DFT results

compound	space group	case	theory	remark	result
Sn3GeSi	R3m	-	HISS	doubtful: the gap is so narrow that the bands may be inverted	harmonic mean of the directional hole effective masses 0.081 m_e
Ir2PdGe3	P4/mmm	-	vdW-DF3-opt2	doubtful: it includes the strain energy of another functional's geometry	formation energy per atom -0.05 eV atom⁻¹
Li2BiSbS4	P2/m	-	SevenNet-0 (machine-learned potential)	-	lowest zone-center optical phonon frequency (negative if imaginary) -78.73 1/cm
monoclinic ZrMo2O8	C2/c	-2.25% axial strain in the [001] direction	HSE06	-	calculated electronic band gap 4.35 eV